Calculated properties

Fe12 Ga3 Rh16 (Fm$\bar{3}$m) | DFT-r2SCAN | atomic volume: 14 A^3/atom